DFT results

Sc2FeAl4Si2 [I4/mmm], Ar_i⁰ defect, supercell of 36 atoms; HSE; electronic density of states near the Fermi level (within about 0.4 eV): 0.294 states/eV per atom
SrIrZn2 [R-3m]; SevenNet-0 (machine-learned potential); formation enthalpy: -0.30 eV atom⁻¹